Relaxed structures from a DFT study of an O vacancy near the interface of orthorhombic Hf0.5Zr0.5O2(100) on amorphous SiO2

They can include metastable forms and reference structures, such as a clean host or a free molecule. Learned potentials proposed many of the starting structures, and made any amorphous part.

A reaction's end (H2Hf25O173Si37Zr25), relaxed in r2SCAN:
262
Lattice="11.3069 0 0 0.0483 11.343 0 0 0 25.8547" pbc="T T T"
O 9.695 8.001 0.007
O 11.145 10.257 0.013
O 2.908 5.955 0.121
O 6.774 1.035 0.159
O 4.956 7.625 0.225
O 7.262 8.844 0.235
O 5.095 4.148 0.302
O 0.381 6.812 0.291
O 2.388 10.909 0.358
Zr 2.398 1.808 0.97
Zr 9.119 4.221 0.993
Hf 1.12 4.997 0.953
Hf 3.545 9.285 1.022
Zr 11.29 8.614 1.194
Hf 5.995 2.736 1.288
Zr 4.676 5.796 1.276
Zr 6.82 10.683 1.26
Hf 10.395 0.586 1.4
Hf 8.224 7.432 1.401
O 4.261 1.65 1.75
O 10.911 3.65 1.778
O 8.78 10.677 1.764
O 6.601 6.228 1.864
O 1.861 8.45 1.87
O 0.891 1.095 2.438
O 2.011 3.403 2.445
O 7.667 3.359 2.448
O 5.295 10.101 2.392
O 3.165 5.588 2.607
O 8.881 5.645 2.593
O 4.151 7.928 2.648
O 9.908 7.94 2.565
O 6.484 1.032 2.736
O 11.021 10.255 2.671
O 5.259 4.081 2.943
O 0.675 6.119 2.912
O 9.723 1.634 3.024
O 7.465 8.68 2.97
O 2.992 10.786 3.001
Zr 4.591 0.536 3.599
Zr 0.246 2.856 3.595
Zr 2.421 7.338 3.607
Zr 7.032 5.137 3.654
Zr 9.254 9.71 3.728
Hf 7.923 1.837 4.024
Hf 3.422 4.095 3.994
Hf 10.3 6.319 4.022
Hf 5.63 8.613 3.953
Hf 1.242 10.902 3.965
O 3.491 2.009 4.444
O 10.313 4.248 4.49
O 5.798 6.551 4.464
O 1.228 8.805 4.475
O 8.084 11.123 4.526
O 0.484 1.297 5.008
O 5.05 10.363 5.021
O 7.275 3.578 5.067
O 2.751 5.825 5.101
O 9.561 8.103 5.061
O 1.666 3.569 5.223
O 8.462 5.844 5.221
O 6.172 1.316 5.331
O 3.924 8.104 5.254
O 10.705 10.397 5.268
O 9.166 2.033 5.736
O 4.678 4.268 5.699
O 0.187 6.535 5.709
O 6.949 8.829 5.67
O 2.457 11.098 5.705
Zr 2.301 1.819 6.278
Zr 9.098 4.101 6.298
Zr 4.566 6.365 6.279
Zr 0.07 8.649 6.269
Zr 6.843 10.908 6.288
Hf 10.355 0.649 6.609
Hf 8.114 7.445 6.593
Hf 3.642 9.702 6.608
Hf 5.847 2.901 6.664
Hf 1.363 5.145 6.653
O 6.423 6.244 7.102
O 1.921 8.577 7.121
O 4.127 1.755 7.179
O 10.943 3.993 7.156
O 8.672 10.852 7.17
O 0.817 1.149 7.589
O 9.889 7.973 7.642
O 7.62 3.45 7.722
O 3.14 5.674 7.689
O 5.396 10.253 7.659
O 8.775 5.71 7.846
O 11.03 10.238 7.828
O 1.987 3.411 7.941
O 4.273 8 7.86
O 6.522 1.179 7.982
O 0.747 6.282 8.339
O 7.507 8.582 8.325
O 9.757 1.772 8.418
O 5.229 3.972 8.422
O 3.055 10.837 8.372
Zr 6.938 5.242 8.919
Zr 2.5 7.453 8.882
Zr 9.211 9.761 8.892
Zr 4.74 0.662 8.969
Zr 0.17 2.906 8.956
Hf 1.211 10.849 9.146
Hf 10.207 6.448 9.184
Hf 5.694 8.728 9.293
Hf 7.925 1.952 9.358
Hf 3.416 4.061 9.358
O 1.201 8.791 9.647
O 5.689 6.632 9.682
O 10.303 4.38 9.822
O 3.522 1.991 9.992
O 8.276 11.3 9.971
O 0.63 1.238 10.111
O 9.602 8.182 10.238
O 2.722 5.849 10.262
O 5.147 10.486 10.263
O 7.296 3.729 10.421
O 8.407 6.005 10.409
O 10.708 10.41 10.371
O 3.887 8.23 10.546
O 6.182 1.482 10.642
O 1.598 3.569 10.643
O 7.018 8.974 10.942
O 11.309 6.574 11.022
O 9.162 2.232 11.15
O 4.654 4.32 11.06
O 2.253 10.858 11.129
Zr 2.177 1.574 11.53
Zr 9.04 4.308 11.508
Zr 4.451 6.43 11.459
Zr 0.138 8.697 11.457
Hf 9.995 0.439 11.681
Zr 6.74 10.987 11.693
Hf 8.239 7.589 11.844
Hf 1.228 5.294 11.866
Hf 5.902 3.073 12.129
O 6.386 6.409 12.16
O 1.836 8.252 12.292
Hf 3.359 9.536 12.318
O 10.867 4.017 12.526
O 0.269 1.506 12.619
O 8.467 11.136 12.604
O 3.006 5.832 12.849
O 9.893 8.214 12.892
O 3.474 1.006 12.981
O 8.781 5.84 13.011
O 10.978 10.36 12.961
O 5.174 10.41 13.107
O 6.088 1.294 13.155
O 7.45 3.84 13.245
O 4.617 7.778 13.19
O 1.895 3.289 13.297
Si 0.279 2.895 13.428
O 7.292 8.327 13.533
O 4.534 3.442 13.598
Si 6.109 7.275 13.577
Si 4.798 0.525 13.805
O 0.795 5.877 13.791
Si 10.339 9.305 14.034
Si 7.814 5.184 14.166
O 2.706 9.887 14.18
Si 2.275 6.143 14.341
Si 3.165 3.523 14.414
O 6.491 6.061 14.626
O 0.312 8.739 14.828
O 11.025 2.698 14.88
O 9.206 9.61 15.148
O 2.886 4.905 15.195
O 2.542 7.465 15.205
Si 1.881 8.951 15.19
O 4.767 0.681 15.431
O 2.878 2.366 15.515
O 8.686 4.992 15.509
O 0.366 0.294 15.966
Si 11.074 1.77 16.204
Si 4.119 1.835 16.407
O 9.535 7.351 16.459
O 9.528 1.574 16.628
O 5.084 3.149 16.577
Si 9.228 8.94 16.642
Si 9.419 5.765 16.746
O 1.798 9.567 16.707
O 10.818 5.006 17.054
Si 0.554 10.506 17.149
O 0.575 2.634 17.305
O 7.526 3.064 17.375
O 10.466 9.685 17.402
O 7.812 9.126 17.456
Si 6.063 3.571 17.797
O 3.703 1.385 17.916
Si 8.734 2.16 17.904
Si 11.122 3.81 18.123
O 8.656 5.565 18.142
O 6.119 5.147 18.198
O 0.792 0.019 18.496
O 8.137 0.921 18.733
O 9.784 3.09 18.731
Si 7.124 8.895 18.935
O 5.585 2.732 19.091
Si 7.367 5.787 19.058
O 5.51 9.055 19.207
O 0.728 4.336 19.32
Si 4.281 1.828 19.391
O 7.353 7.36 19.355
O 1.36 6.901 19.684
O 7.847 9.933 19.941
Si 8.482 0.047 20.044
O 0.614 9.371 20.033
Si 0.349 10.948 19.981
O 4.752 0.526 20.199
O 10.107 11.231 20.187
O 3.314 2.64 20.429
Si 1.215 5.438 20.366
O 3.134 8.742 20.44
O 7.506 5.005 20.462
Si 1.6 8.241 20.569
Si 4.741 8.787 20.633
O 2.667 5.083 20.952
O 1.078 0.426 21.116
O 7.976 0.864 21.312
O 5.118 4.32 21.253
O 5.235 7.416 21.348
Si 3.598 3.887 21.465
O 0.203 5.548 21.631
Si 6.625 4.559 21.746
O 5.128 9.914 21.735
Si 4.742 0.141 21.781
O 1.095 7.958 22.089
O 3.304 0.377 22.428
O 7.251 3.212 22.356
Si 7.293 1.611 22.545
Si 1.731 0.633 22.563
O 5.787 1.016 22.645
H 9.851 3.545 22.813
Si 0.471 6.633 22.811
O 6.543 5.742 22.856
Si 5.502 6.985 22.889
O 1.424 2.115 23.147
H 10.423 3.139 23.054
O 3.395 3.661 23.065
O 4.115 6.645 23.631
O 10.422 6.789 23.671
O 6.193 8.191 23.746
O 1.204 10.917 23.661
O 8.188 1.287 23.848
O 1.631 6.192 23.833
Si 2.517 2.832 24.15
Si 2.852 6.91 24.638
O 3.294 1.702 24.986
O 2.689 8.439 25.143
Si 5.878 8.657 25.241
Si 1.081 11.108 25.244
Si 10.212 6.472 25.262
Si 8.265 1.637 25.433
O 1.871 3.559 25.508
O 10.698 4.837 25.544
O 5.189 10.079 25.614
O 7.759 3.207 25.709
O 0.505 1.229 25.766
O 8.64 5.934 25.805

A reaction's end (H2Hf25O173Si37Zr25), relaxed in r2SCAN:
262
Lattice="11.3069 0 0 0.0483 11.343 0 0 0 25.8547" pbc="T T T"
O 8.716 5.82 0.012
O 6.711 0.94 0.129
O 5.082 7.552 0.127
O 9.823 7.857 0.122
O 7.384 8.831 0.161
O 11.25 10.066 0.211
O 5.322 4.216 0.28
O 0.529 6.694 0.338
O 2.517 10.756 0.297
H 10.043 2.33 0.728
Hf 3.643 9.101 0.84
Hf 1.321 4.864 0.898
Zr 9.27 4.111 1.06
Zr 2.492 1.501 1.159
Hf 6.07 2.727 1.234
Zr 4.69 5.779 1.312
Hf 10.427 0.553 1.407
Hf 8.229 7.371 1.369
Zr 0.049 8.384 1.446
Zr 6.783 10.581 1.357
O 4.372 1.803 1.829
O 8.754 10.824 1.821
O 6.59 6.293 1.914
O 1.995 8.684 1.939
O 11.059 4.169 2.088
O 7.618 3.392 2.425
O 5.106 10.145 2.376
O 0.739 1.14 2.462
O 2.072 3.238 2.507
O 2.892 5.572 2.458
O 4.235 7.79 2.582
O 9.707 7.997 2.633
O 6.535 1.001 2.744
O 8.859 5.642 2.659
O 7.353 8.893 2.846
O 11.002 10.224 2.782
O 2.849 0.013 2.945
O 5.187 4.271 2.93
O 0.585 6.766 3.01
O 9.732 1.78 3.073
Zr 0.226 2.902 3.64
Zr 2.443 7.443 3.628
Zr 4.644 0.662 3.663
Zr 7.022 5.189 3.673
Zr 9.223 9.772 3.758
Hf 5.614 8.66 3.941
Hf 7.946 1.883 4.036
Hf 3.387 4.144 3.97
Hf 1.224 10.984 4.015
Hf 10.237 6.383 4.078
O 5.849 6.643 4.505
O 3.616 2.155 4.57
O 10.352 4.344 4.604
O 1.374 8.969 4.574
O 8.114 11.207 4.585
O 2.768 5.88 5.048
O 5.056 10.413 5.003
O 0.503 1.341 5.063
O 7.285 3.617 5.059
O 9.571 8.159 5.101
O 1.654 3.628 5.238
O 3.934 8.165 5.245
O 8.432 5.901 5.273
O 10.697 10.449 5.317
O 6.171 1.365 5.351
O 6.993 8.9 5.625
O 4.708 4.365 5.702
O 0.201 6.619 5.748
O 2.523 11.203 5.706
O 9.18 2.096 5.768
Zr 2.318 1.894 6.31
Zr 9.101 4.153 6.333
Zr 4.579 6.414 6.28
Zr 0.081 8.711 6.297
Zr 6.852 10.959 6.307
Hf 10.356 0.705 6.646
Hf 8.107 7.509 6.621
Hf 3.635 9.759 6.615
Hf 5.831 2.965 6.667
Hf 1.348 5.206 6.66
O 6.417 6.326 7.139
O 4.136 1.831 7.234
O 10.949 4.059 7.206
O 1.928 8.651 7.164
O 8.671 10.911 7.209
O 0.825 1.2 7.618
O 7.6 3.502 7.732
O 3.124 5.74 7.671
O 9.888 8.027 7.67
O 5.388 10.303 7.653
O 8.77 5.761 7.871
O 4.275 8.053 7.872
O 11.033 10.287 7.857
O 6.528 1.222 7.998
O 1.996 3.465 7.951
O 7.497 8.652 8.329
O 9.759 1.828 8.444
O 5.224 4.044 8.428
O 0.752 6.334 8.363
O 3.062 10.895 8.384
Zr 6.936 5.29 8.936
Zr 2.507 7.497 8.896
Zr 9.218 9.806 8.915
Zr 4.75 0.709 8.983
Zr 0.183 2.956 8.977
Hf 10.209 6.491 9.2
Hf 1.22 10.888 9.163
Hf 5.689 8.77 9.305
Hf 7.926 1.994 9.37
Hf 3.42 4.104 9.37
O 5.69 6.682 9.708
O 1.205 8.83 9.667
O 10.301 4.423 9.84
O 8.236 0.002 10.003
O 3.533 2.04 10.017
O 0.638 1.274 10.126
O 2.733 5.888 10.272
O 9.599 8.222 10.256
O 5.16 10.526 10.265
O 7.296 3.765 10.425
O 8.403 6.045 10.425
O 10.71 10.45 10.39
O 1.591 3.615 10.636
O 3.888 8.275 10.574
O 6.184 1.517 10.656
O 11.312 6.614 11.034
O 7.02 9.008 10.959
O 4.66 4.36 11.072
O 2.252 10.885 11.144
O 9.159 2.269 11.17
Zr 2.18 1.607 11.532
Zr 9.041 4.343 11.515
Zr 4.457 6.47 11.479
Zr 0.14 8.734 11.465
Hf 9.985 0.473 11.698
Zr 6.744 11.016 11.706
Hf 1.233 5.336 11.872
Hf 8.239 7.621 11.86
Hf 5.902 3.097 12.129
O 6.389 6.433 12.184
O 1.831 8.28 12.317
Hf 3.345 9.568 12.346
O 10.871 4.055 12.529
O 0.269 1.538 12.626
O 8.465 11.166 12.63
O 3.006 5.87 12.863
O 9.904 8.235 12.897
O 3.467 1.015 12.98
O 8.785 5.866 13.02
O 10.981 10.39 12.976
O 5.173 10.425 13.109
O 6.076 1.315 13.171
O 1.915 3.335 13.247
O 7.45 3.861 13.236
O 4.622 7.797 13.224
Si 0.301 2.936 13.413
O 4.541 3.468 13.601
Si 6.117 7.296 13.603
O 7.296 8.35 13.554
Si 4.787 0.536 13.805
O 0.797 5.903 13.804
Si 10.348 9.324 14.038
Si 7.821 5.193 14.163
O 2.705 9.908 14.219
Si 3.162 3.553 14.392
Si 2.275 6.171 14.356
O 6.514 6.08 14.65
O 0.312 8.759 14.845
O 11.138 2.749 14.892
O 9.202 9.603 15.14
O 2.886 4.922 15.197
O 2.537 7.484 15.237
Si 1.876 8.971 15.227
O 4.711 0.661 15.432
O 2.828 2.375 15.457
O 8.713 4.942 15.482
O 0.338 0.282 16
Si 11.097 1.786 16.183
Si 4.03 1.816 16.378
O 9.535 7.309 16.447
O 9.518 1.673 16.493
O 5.026 3.094 16.58
Si 9.211 8.899 16.612
Si 9.421 5.721 16.727
O 1.767 9.575 16.751
O 10.815 4.973 17.089
Si 0.502 10.493 17.186
O 0.576 2.598 17.336
O 7.456 2.945 17.424
O 7.764 9.068 17.366
O 10.422 9.648 17.409
Si 8.74 2.093 17.837
Si 5.994 3.457 17.822
O 3.53 1.394 17.866
Si 11.098 3.76 18.145
O 8.597 5.479 18.075
O 6.046 5.038 18.192
O 8.298 0.724 18.551
O 0.721 11.334 18.558
O 9.75 3.023 18.714
Si 7.072 8.819 18.831
Si 7.313 5.713 18.986
O 5.487 2.585 19.092
O 5.46 8.987 19.093
O 7.298 7.288 19.245
Si 4.121 1.752 19.354
O 0.687 4.258 19.366
O 1.376 6.804 19.709
O 7.8 9.833 19.855
Si 8.509 11.274 19.941
O 0.625 9.284 20.025
Si 0.288 10.85 20.043
O 4.431 0.354 20.076
O 10.041 11.072 20.327
O 7.47 4.956 20.396
Si 1.176 5.356 20.412
O 3.143 8.656 20.441
O 3.254 2.576 20.463
Si 4.754 8.722 20.549
Si 1.608 8.156 20.576
O 7.789 0.864 21.047
O 2.59 4.977 21.067
O 1.005 0.318 21.194
O 5.065 4.292 21.251
O 5.315 7.373 21.251
Si 3.567 3.795 21.523
O 0.124 5.508 21.64
O 5.192 9.864 21.622
Si 4.599 0.031 21.659
Si 6.593 4.535 21.681
O 1.109 7.884 22.102
Si 7.114 1.585 22.287
O 7.225 3.181 22.263
O 5.582 1.095 22.372
O 3.234 0.079 22.474
Si 1.681 0.435 22.644
O 6.592 5.71 22.794
Si 0.474 6.563 22.826
Si 5.568 6.963 22.799
O 3.428 3.491 23.116
O 1.489 1.913 23.262
O 4.159 6.607 23.48
O 7.926 1.135 23.606
O 10.475 6.736 23.747
O 6.264 8.165 23.656
O 1.129 10.71 23.719
O 1.672 6.059 23.778
Si 2.591 2.648 24.24
Si 2.925 6.773 24.519
Si 8.001 1.498 25.149
O 3.421 1.61 25.136
O 2.747 8.29 25.056
Si 6.01 8.609 25.168
Si 10.319 6.352 25.332
Si 1.113 10.897 25.314
H 9.192 0.678 25.5
O 1.902 3.426 25.528
O 10.782 4.717 25.539
O 5.285 10.007 25.576
O 7.932 3.024 25.655
O 0.605 1.041 25.8
O 3.076 5.826 25.838

A reaction's end (H2Hf25O173Si37Zr25), relaxed in HSE06:
262
Lattice="11.3069 0 0 0.0483 11.343 0 0 0 25.8547" pbc="T T T"
O 9.708 7.992 0.043
O 2.927 5.941 0.129
O 11.178 10.23 0.056
O 6.79 1.026 0.183
O 5.138 4.164 0.325
O 0.392 6.809 0.313
O 4.978 7.617 0.25
O 7.274 8.851 0.255
O 2.408 10.912 0.383
Zr 2.398 1.795 0.992
Zr 9.128 4.236 1.026
Hf 1.131 4.996 0.976
Hf 3.559 9.278 1.04
Zr 11.296 8.592 1.235
Hf 6.01 2.735 1.306
Zr 4.687 5.791 1.296
Zr 6.825 10.679 1.285
Hf 10.398 0.564 1.418
Hf 8.224 7.433 1.425
O 4.258 1.675 1.775
O 10.912 3.696 1.82
O 8.774 10.683 1.798
O 6.598 6.24 1.901
O 1.866 8.471 1.897
O 5.298 10.111 2.41
O 0.885 1.097 2.451
O 2.002 3.396 2.465
O 7.666 3.374 2.471
O 3.16 5.589 2.608
O 8.873 5.652 2.619
O 9.9 7.945 2.59
O 4.148 7.933 2.671
O 11.013 10.248 2.697
O 6.482 1.037 2.751
O 0.683 6.164 2.931
O 9.73 1.654 3.021
O 5.263 4.107 2.954
O 7.468 8.7 2.982
O 2.999 10.82 3.023
Zr 4.59 0.542 3.609
Zr 0.242 2.852 3.608
Zr 2.421 7.338 3.618
Zr 7.028 5.141 3.673
Zr 9.25 9.709 3.748
Hf 7.929 1.84 4.038
Hf 3.424 4.097 4.003
Hf 10.301 6.321 4.044
Hf 5.632 8.618 3.972
Hf 1.245 10.902 3.981
O 3.517 2.02 4.471
O 10.336 4.259 4.515
O 5.817 6.564 4.491
O 1.252 8.812 4.5
O 8.107 11.134 4.549
O 0.493 1.298 5.014
O 5.058 10.374 5.029
O 7.285 3.584 5.077
O 2.76 5.83 5.103
O 9.568 8.108 5.077
O 1.675 3.565 5.233
O 8.471 5.842 5.238
O 6.194 1.318 5.349
O 3.94 8.103 5.274
O 10.714 10.392 5.281
O 9.185 2.053 5.737
O 4.691 4.288 5.702
O 0.199 6.556 5.719
O 6.967 8.852 5.674
O 2.467 11.116 5.714
Zr 2.304 1.82 6.282
Zr 9.102 4.103 6.307
Zr 4.569 6.365 6.288
Zr 0.075 8.652 6.279
Zr 6.848 10.91 6.296
Hf 10.356 0.652 6.616
Hf 8.114 7.451 6.605
Hf 3.642 9.707 6.617
Hf 5.847 2.907 6.672
Hf 1.363 5.149 6.659
O 6.418 6.268 7.121
O 1.915 8.601 7.142
O 4.122 1.78 7.196
O 10.938 4.017 7.174
O 8.668 10.873 7.191
O 0.816 1.163 7.585
O 9.891 7.983 7.649
O 7.621 3.461 7.724
O 3.136 5.69 7.685
O 5.397 10.265 7.655
O 11.026 10.246 7.834
O 1.98 3.423 7.946
O 8.766 5.719 7.853
O 4.262 8.012 7.875
O 6.511 1.191 7.992
O 0.755 6.3 8.34
O 7.516 8.605 8.327
O 9.767 1.793 8.417
O 5.238 3.996 8.421
O 3.064 10.859 8.372
Zr 6.937 5.247 8.921
Zr 2.495 7.457 8.884
Zr 9.22 9.764 8.893
Zr 4.737 0.667 8.967
Zr 0.173 2.909 8.953
Hf 10.21 6.446 9.187
Hf 1.218 10.847 9.151
Hf 5.699 8.734 9.294
Hf 7.928 1.955 9.36
Hf 3.42 4.06 9.361
O 5.705 6.643 9.691
O 1.212 8.797 9.66
O 10.319 4.384 9.834
O 3.54 1.997 10.006
O 8.307 11.31 9.984
O 0.649 1.246 10.096
O 9.602 8.186 10.237
O 5.168 10.5 10.246
O 2.733 5.855 10.255
O 7.305 3.736 10.415
O 8.417 6 10.409
O 10.717 10.409 10.371
O 6.198 1.485 10.641
O 1.61 3.57 10.64
O 3.892 8.231 10.553
O 7.022 8.991 10.944
O 11.318 6.585 11.015
O 9.162 2.244 11.144
O 4.664 4.338 11.053
O 2.268 10.874 11.124
Zr 2.174 1.575 11.522
Zr 9.042 4.308 11.502
Zr 4.454 6.436 11.451
Zr 0.123 8.697 11.452
Hf 9.97 0.437 11.674
Zr 6.73 10.996 11.691
Hf 8.229 7.589 11.839
Hf 1.226 5.292 11.859
Hf 5.901 3.078 12.12
O 6.381 6.415 12.156
O 1.812 8.274 12.293
Hf 3.344 9.532 12.325
O 10.863 4.016 12.525
O 0.265 1.51 12.597
O 8.442 11.16 12.604
O 3 5.846 12.833
O 9.887 8.212 12.886
O 3.453 1.014 12.983
O 8.775 5.836 12.999
O 10.947 10.359 12.953
O 6.067 1.299 13.142
O 5.159 10.426 13.088
O 7.448 3.846 13.234
O 4.615 7.774 13.182
O 1.887 3.289 13.295
Si 0.274 2.889 13.419
O 7.286 8.323 13.528
O 4.522 3.442 13.58
Si 6.105 7.275 13.571
Si 4.779 0.535 13.795
O 0.799 5.872 13.778
Si 10.326 9.303 14.03
Si 7.809 5.189 14.154
O 2.705 9.882 14.189
Si 2.274 6.147 14.327
Si 3.162 3.525 14.403
O 6.484 6.06 14.615
O 0.302 8.751 14.823
O 11.021 2.676 14.868
O 9.196 9.601 15.147
O 2.892 4.912 15.176
O 2.524 7.464 15.201
Si 1.869 8.952 15.193
O 4.756 0.686 15.421
O 2.88 2.38 15.515
O 8.675 5.006 15.501
O 0.353 0.3 15.992
Si 11.06 1.776 16.208
Si 4.116 1.837 16.402
O 9.521 7.354 16.468
O 9.515 1.589 16.629
O 5.085 3.143 16.573
Si 9.216 8.941 16.644
Si 9.4 5.771 16.746
O 1.779 9.566 16.709
O 10.797 5.015 17.059
Si 0.539 10.504 17.162
O 0.556 2.65 17.304
O 7.511 3.053 17.393
O 10.451 9.684 17.401
O 7.801 9.129 17.457
Si 6.05 3.568 17.799
O 3.701 1.387 17.911
Si 8.728 2.16 17.913
Si 11.104 3.822 18.126
O 8.632 5.566 18.136
O 6.103 5.144 18.19
O 0.773 0.007 18.516
O 9.771 3.099 18.732
O 8.159 0.919 18.752
Si 7.112 8.896 18.935
O 5.562 2.742 19.092
Si 7.345 5.788 19.052
O 5.502 9.06 19.219
O 0.698 4.347 19.33
O 7.331 7.359 19.345
Si 4.266 1.832 19.389
O 1.356 6.891 19.702
O 7.842 9.928 19.938
O 0.614 9.355 20.032
Si 0.342 10.929 20.002
Si 8.483 0.036 20.061
O 4.736 0.537 20.205
O 10.103 11.203 20.222
O 3.3 2.639 20.427
Si 1.201 5.432 20.383
O 7.474 5.009 20.456
O 3.13 8.727 20.45
Si 1.597 8.231 20.578
Si 4.734 8.792 20.644
O 2.652 5.066 20.956
O 1.072 0.389 21.148
O 7.968 0.846 21.327
O 5.1 4.306 21.293
O 5.238 7.434 21.37
Si 3.578 3.873 21.476
H 10.018 3.034 21.56
O 0.205 5.55 21.659
O 5.107 9.927 21.739
Si 4.733 0.154 21.786
Si 6.614 4.558 21.751
H 10.447 2.775 22.11
O 1.085 7.961 22.096
O 7.254 3.213 22.347
O 3.301 0.396 22.442
Si 7.292 1.614 22.549
Si 1.724 0.613 22.591
O 5.786 1.022 22.645
Si 0.475 6.642 22.831
O 6.545 5.746 22.855
Si 5.511 6.992 22.904
O 3.348 3.64 23.07
O 1.393 2.086 23.183
O 4.13 6.649 23.652
O 10.432 6.791 23.7
O 1.223 10.892 23.694
O 1.643 6.217 23.846
O 6.202 8.19 23.769
O 8.185 1.308 23.857
Si 2.487 2.816 24.17
Si 2.87 6.908 24.658
O 3.278 1.703 25.011
O 2.717 8.431 25.173
Si 10.222 6.471 25.29
Si 5.892 8.652 25.264
Si 1.099 11.091 25.274
Si 8.28 1.617 25.449
O 1.858 3.545 25.535
O 10.698 4.84 25.571
O 5.204 10.07 25.644
O 0.511 1.206 25.792
O 7.801 3.187 25.755
O 8.65 5.934 25.84
